formula, symmetry, system, method, remark, result, experimental value
wurtzite mercuric sulfide, -, "(11-20) face, 8.3 Å slab", PBEsol, -, mean distance to the nearest neighbour 2.477 Å; distance between the film's outermost nuclei 6.579 Å; shortest distance between two atoms 2.464 Å, -
InGaAsSb, Pmm2, "(100) surface, 15.3 Å film", PBE, -, theoretical band gap 0.3 eV, -
Ti2S3O, Amm2, -, PBEsol, -, density of states within about 0.4 eV of the Fermi level 0.170 states/eV per atom, -
Fe₃Co₃NiPd₂, No. 157, "(10-10) face, 3.8 Å slab", PBEsol, doubtful, surface energy 2.3 J/m2, -
KO₄Br, No. 88, "(0 0 1) face, 9.8 Å slab", PBEsol, -, surface energy 0.1 J/m2, -
Janus PtSSe, P3m1, -, PBE+D3(BJ), -, density of states within about 0.4 eV of the Fermi level 0.193 states/eV per atom, -
CdSiN₂, No. 160, "(11-20) face, 6.3 Å slab", PBE, -, ionization energy 5.2 eV, -
CoNiGeSi, No. 11, "(0 0 1) face, 11.9 Å slab", optB88-vdW, doubtful: it includes the strain energy of another functional's geometry, surface energy 1.8 J/m2, -
BaSrRh4Ge4, C2/m, -, MACE-MPA-0 (machine-learned potential), -, lowest optical phonon at the zone centre (negative if imaginary) 46.60 cm⁻¹, -
SrZnNF, No. 129, "lanthanum-for-strontium substitution, doped with 12.5% lanthanum", PBEsol, doubtful, mean distance from the doped site to its 4 nearest neighbours 2.417 Å, -
CuO, P42/mmc, "(101) surface, 5.1 Å film", WC, -, work function 5.9 eV, CuO (C2/c): work function 5.34 eV (photoemission)
In₂PAs, No. 31, "(1 0 0) face, 8.6 Å slab", r²SCAN+D3(BJ), -, electron affinity 4.0 eV, -